Relaxed structures from a DFT study of B on Si's site next to N on O's site in Si2N2O (Cmc21)

They can include metastable forms, forms that only their symmetry keeps from distorting, and reference structures, such as a clean host or a free molecule. Many lattices were held, and may come from another functional. Learned potentials proposed many of the starting structures, and made any amorphous part.

A supercell with the defect (1 B, 65 N, 31 O and 63 Si atoms, net moment 2 μB), relaxed in HSE06:
160
Lattice="4.4423 8.2515 -9.7118 -4.4423 -8.2515 -9.7118 -13.327 -2.7505 0" pbc="T T T"
N -1.951 -0.685 -18.667
Si -11.747 -3.58 -16.986
Si -10.463 -0.828 -16.992
Si -7.308 -0.805 -17.004
Si -1.572 -0.831 -16.994
O -13.325 -3.89 -16.755
O -8.883 -1.127 -16.766
N -6.932 0.705 -16.258
N -11.365 -2.079 -16.224
N -6.396 -2.058 -16.245
N -2.49 -2.075 -16.24
N -1.955 0.678 -16.239
Si -7.307 -4.673 -14.575
Si -6.018 -1.912 -14.576
Si -2.868 -1.926 -14.568
Si -10.462 0.828 -14.571
Si -7.309 0.842 -14.584
Si -1.569 0.823 -14.565
Si -10.456 -4.673 -14.546
Si -11.744 -1.935 -14.549
O -8.878 -4.362 -14.324
O -4.443 -1.603 -14.332
O 0.005 1.133 -14.332
O -8.886 1.151 -14.346
N -10.843 -6.161 -13.764
N -11.36 -3.433 -13.775
N -6.393 -3.422 -13.819
N -2.498 -3.436 -13.815
N -10.833 -0.677 -13.81
N -6.936 -0.667 -13.82
N -1.948 -0.683 -13.811
N -6.391 2.074 -13.809
N -2.486 2.07 -13.809
Si -7.316 -6.337 -12.154
Si -6.016 -3.563 -12.153
Si -10.467 -6.295 -12.077
Si -11.736 -3.594 -12.091
Si -2.871 -3.579 -12.143
Si -10.463 -0.827 -12.138
Si -7.317 -0.814 -12.149
Si -1.565 -0.83 -12.138
Si -6.011 1.925 -12.14
Si -2.861 1.922 -12.135
Si -1.574 4.68 -12.137
Si 1.574 4.673 -12.14
O -8.884 -6.629 -11.893
O -13.323 -3.902 -11.897
O -4.449 -3.892 -11.9
O -8.885 -1.138 -11.903
O -4.437 1.603 -11.9
O -0.001 4.361 -11.899
N -15.286 -7.577 -11.388
N -11.381 -7.569 -11.377
N -6.936 -4.818 -11.397
N -11.374 -2.067 -11.385
N -6.405 -2.066 -11.387
N -2.502 -2.069 -11.387
N -10.835 0.68 -11.384
N -6.933 0.684 -11.38
N -1.935 0.681 -11.383
N -6.388 3.431 -11.381
N -2.491 3.433 -11.384
N 1.952 6.18 -11.384
N -10.867 -4.829 -11.253
Si -16.197 -10.178 -9.71
Si -14.907 -7.43 -9.715
Si -11.755 -7.382 -9.713
Si -6.016 -7.439 -9.719
B -10.651 -4.723 -9.712
Si -7.292 -4.698 -9.736
Si -11.717 -1.986 -9.709
Si -6.044 -1.913 -9.714
Si -2.88 -1.93 -9.715
Si -10.465 0.81 -9.712
Si -7.318 0.837 -9.709
Si -1.551 0.819 -9.711
Si -6.013 3.578 -9.708
Si -2.86 3.581 -9.712
Si -1.576 6.348 -9.711
Si 1.573 6.319 -9.713
N -9.081 -4.516 -9.6
O -13.339 -7.115 -9.476
O -4.448 -7.11 -9.474
O -4.465 -1.651 -9.468
O -8.892 1.145 -9.474
O 0.028 1.085 -9.454
O -4.437 3.882 -9.468
O 0.003 6.647 -9.475
N -15.288 -8.933 -8.951
N -11.359 -8.895 -8.956
N -6.937 -6.181 -8.959
N -10.885 -6.083 -8.991
N -11.329 -3.517 -9.003
N -2.498 -3.435 -8.961
N -10.823 -0.705 -8.961
N -1.972 -0.681 -8.958
N -2.462 2.077 -8.958
N -1.957 4.838 -8.957
N 1.945 4.811 -8.957
N -6.488 -3.415 -8.948
N -6.94 -0.667 -8.946
N -6.398 2.076 -8.947
N -6.931 4.821 -8.948
Si -10.473 -6.293 -7.333
Si -7.32 -6.335 -7.279
Si -11.733 -3.605 -7.333
Si -6.044 -3.573 -7.279
Si -2.88 -3.58 -7.293
Si -10.46 -0.836 -7.289
Si -7.311 -0.811 -7.269
Si -1.566 -0.837 -7.294
Si -6.009 1.928 -7.276
Si -2.855 1.923 -7.291
Si -1.578 4.685 -7.287
Si 1.571 4.669 -7.285
O -8.897 -6.643 -7.102
O -13.317 -3.907 -7.08
O -4.466 -3.89 -7.091
O -4.432 1.61 -7.059
O -8.882 -1.135 -7.035
O -0.005 4.365 -7.045
N -11.376 -2.09 -6.552
N -15.299 -7.576 -6.527
N -10.82 -4.815 -6.524
N -6.951 -4.824 -6.525
N -6.4 -2.067 -6.522
N -2.494 -2.076 -6.532
N -10.84 0.672 -6.531
N -6.921 0.688 -6.506
N -1.943 0.673 -6.534
N -6.389 3.428 -6.51
N -2.488 3.433 -6.532
Si -10.456 -4.674 -4.857
Si -11.749 -1.935 -4.878
Si -6.018 -1.916 -4.85
Si -2.869 -1.924 -4.861
Si -10.458 0.822 -4.86
Si -1.566 0.823 -4.865
Si -7.312 -4.674 -4.847
Si -7.304 0.843 -4.83
O -8.883 -4.358 -4.605
O -4.442 -1.603 -4.622
O -8.886 1.148 -4.618
O 0.006 1.141 -4.63
N -11.376 -3.432 -4.101
N -6.39 -3.428 -4.099
N -2.495 -3.429 -4.1
N -10.833 -0.689 -4.11
N -6.933 -0.673 -4.092
N -1.948 -0.681 -4.104
N -2.485 2.07 -4.107
Si -11.751 -3.578 -2.43
Si -10.462 -0.831 -2.435
Si -7.313 -0.819 -2.421
Si -1.572 -0.832 -2.433
O -13.326 -3.896 -2.19
O -8.888 -1.143 -2.191
N -11.379 -2.073 -1.671
N -6.393 -2.065 -1.67
N -1.952 0.679 -1.677
